First-principles data

Calculations on an added Li atom in a-Ru46W28N26 (relaxed from the largest voids, mean over sites) with RPBE on r2SCAN geometries (remark: not checked against measurements; a learned potential made the glass; the glass settled further at some sites) yield a solution energy (against bulk Li) of -0.69 eV.

With r2SCAN + T-matrix and Boltzmann transport, we obtain for N on O's site in wurtzite ZnO (P63mc) (charge +1, 2 unpaired electrons, no free-carrier scattering, 1e20 defects/cm³) (remark: this method missed its lab check on dopants that give free carriers; the defect's scattering is probably a little low; leaves out scattering by the defect's spin or reorientation; sensitive to a small gap between the defect's levels) a lattice thermal conductivity at 300 K (perpendicular to c) of 32.2 W/(m K) and a lattice thermal conductivity at 300 K (along c) of 38.2 W/(m K).

Calculations on a single germanium atom on the (100) face of tungsten with transition-state theory on RPBE with r2SCAN+rVV10's prefactor (remark: the same calculation in r2SCAN+rVV10 missed its lab check on barriers) yield a rate per path of hopping in the second easiest direction (25 °C) of 2.9e-15 s⁻¹, a rate per path of hopping in the second easiest direction (100 °C) of 8.7e-10 s⁻¹, a rate per path of hopping in the second easiest direction (250 °C) of 0.0015 s⁻¹ and a rate per path of hopping in the second easiest direction (400 °C) of 4.3 s⁻¹.

With r2SCAN with a full core hole, we obtain for an O atom (neighbours Ga at 1.82 Å (which has 4 O), Zn at 2.04 Å (5 O), In at 2.11 Å (6 O)) in amorphous In-Ga-Zn-O (In:Ga:Zn = 1:3:2) (defect-free, quenched sample 5, 1 eV broadening, energy scale calibrated to ZnO's measured peak) (remark: such values missed their lab check; a learned potential made the glass) a peak energy of the O K-edge absorption (5th of 5 peaks) of 547.2 eV.

Calculations on a Pt monomer on a pseudomorphic Cu monolayer supported on Pt(111) with RPBE (remark: the same calculation in r2SCAN+rVV10 missed its lab check on metal adatoms; the added element's arrangement is assumed) yield an adsorption energy from the free atom (negative if bound) of -4.050 eV.

With DFT-r2SCAN, we obtain for Ga on Si's site in ZrSiO4 (I41/amd) a Bader charge of the Ga atom (defect charge -1) of 1.97 e.

With r2SCAN on HSE06 geometries, we obtain for the complex formed by a substitutional yttrium impurity at the aluminum site and a native oxygen interstitial in α-Al2O3 (R-3c, #167) (charge +1, spin 1/2, about C1 symmetry, nucleus: O with 1 O at 1.32 Å, 1 Al at 1.79 Å and 1 Y at 2.45 Å, part of the defect and with the most spin) (remark: in a test radical the isotropic part was over 25% off the all-electron value) an isotropic ¹⁷O hyperfine coupling a of -58.0 MHz and an axial ¹⁷O hyperfine coupling b (A∥ = a + 2b) of -83.1 MHz.

Calculations on an isolated [100] wire in vacuum, 0.45 nm in diameter, of tetragonal Pt2Si (I4/mmm, #139) (4 atoms per repeat, as Pt2Si2, 300 K, current along the wire) with RPBE on rescaled r2SCAN geometries (remark: not checked against measurements; gapped, so only thermal carriers conduct and the value is very unsure) yield a ballistic conductance of 0.151 G₀, a ballistic conductance per cross-sectional area of 0.0727 ×10¹⁵ S/m², a ratio to the bulk's ballistic conductance per area of 0.149 and a ratio to the bulk's conductivity (at the same constant relaxation time) of 0.0487.